Calculated properties

amorphous In-Zn oxide (In:Zn = 1:3), In atom (bonded to 6 O; to 5 O without the defect; 3.90 Å from the defect) at an O vacancy (charge 0; the missing O was bonded to 1 In and 3 Zn; nearest metals Zn at 1.8 Å, Zn at 1.8 Å, Zn at 1.8 Å, In at 2.2 Å and Zn at 3.1 Å) / LAK on r²SCAN geometries (remark: such values missed their lab check, which had only other elements; a learned potential made the glass; includes a lasting rearrangement of the glass) / quadrupole coupling C_Q of ¹¹⁵In -224 MHz
wurtzite Al$_{0.75}$Sc$_{0.25}$N with 8.33% Ga on the cation sublattice, biaxially strained (0%) (0001) film, single Al$_{32}$Sc$_{12}$Ga$_{4}$N$_{48}$ SQS, coherent polarization reversal through the layered hexagonal phase / DFT-LDA (remark: not checked against measurements) / switching barrier 267.0 meV per formula unit / energy of the reversed state relative to the start, with the dopants left in place 4.7 meV per formula unit
ZrO$_{2}$, tetragonal, S.G. P42/nmc, 6.25% of cation sites occupied by Si, in-plane lattice fixed to the polar phase's (001) plane at +2% biaxial strain, most stable orientation of this phase, one Zr$_{30}$Si$_{2}$O$_{64}$ special quasirandom structure / DFT (PBEsol) (remark: not checked against measurements; the tetragonal cell is distorted, and is tetragonal only on average) / shortest edge of the pseudocubic cell 5.017 Å / middle edge of the pseudocubic cell 5.139 Å / longest edge of the pseudocubic cell 5.396 Å
hydroxylated monoclinic HfO2(-111), with 2.3 terminal OH and 2.3 bridging OH per nm², band of the skeletal bend at W bonded to five F and two O (mixed with the Hf-F stretch of F bonded to Hf and W; skeletal bend at Hf bonded to F and six O; the 2nd highest in wavenumber of 3 such; 3 modes per cell) at the reacting site after the step O-H* + WF6 → O-WF5* + HF, 1.3 nm² cell / DFT (PBEsol) (remark: not checked against measurements; the product may have lower forms; less sure, as it couples to atoms that were held) / infrared intensity (per cell, field normal to the surface) 10 km/mol
gas-phase reaction TeHMe → TeH + Me / a collision-limit estimate on CCSD(T)//PBE0-D3(BJ) (remark: not checked against measurements; spin-orbit coupling is treated only roughly) / log10 of an upper bound on the high-pressure rate constant in s⁻¹ (200 °C) -7.4 / log10 of an upper bound on the high-pressure rate constant in s⁻¹ (300 °C) -3.2 / log10 of an upper bound on the high-pressure rate constant in s⁻¹ (400 °C) -0.3
Ca/Si co-substituted AlN in the layered hexagonal phase, kept flat, with cation-site fractions of 8.33% and 8.33%, respectively, in-plane cell vectors of the wurtzite phase's (0001) plane scaled by -2% biaxial strain, one special quasi-random Al$_{40}$Ca$_{4}$Si$_{4}$N$_{48}$ cell / r²SCAN+rVV10 / volume per cation site 19.18 Å³ / c/a ratio 1.519 / mean in-plane stress (positive if tensile) -44.2 GPa
gas-phase silylation RhCp(CO)2 + SiH4 → Rh(SiH3)(CO)2 + CpH / PBE0-D3(BJ)//ωB97X-D3(BJ) (remark: not checked against measurements; a lower saddle may exist) / transition-state enthalpy at 298 K (relative to the separated reactants, singlet path, step 1 of 2) 124.1 kJ/mol
[TiO(HPO$_{4}$)(H$_{2}$O)$_{4}$] = [Ti(HPO$_{4}$)(OH)$_{3}$(H$_{2}$O)$_{2}$]⁻ + H⁺ in aqueous solution, ligand, in any protonation state: phosphate / ωB97M-V/SMD//B3LYP-D4 with 12 explicit outer waters plus a DLPNO-CCSD(T) correction found without them (remark: the same calculation in ωB97M-V/SMD missed its lab check; the method's mean absolute error on like measurements is 1.9 log units) / pKa at 25 °C 9.6